Calculated properties

With rev-vdW-DF2, we obtain for H2O* → OH* + H* on Ru(0001) with 1.9 chd per nm² (1.59 nm² cell, chd: 1,3-cyclohexadiene) (remark: not checked against measurements) a reaction energy (each species adsorbed separately) of -0.61 eV. With r2SCAN+rVV10, we obtain for the reaction SbH3(g) → SbH2* + H* (dissociative adsorption) at two neighbouring atoms of a step's edge (bare Si and bare Si) on otherwise H-passivated Si(001)-2×1 surface with non-rebonded SB steps (cell cross-section 4.73 nm² parallel to the surface) (remark: not checked against measurements) a reaction energy (from the separated reactants to the product) of -2.71 eV.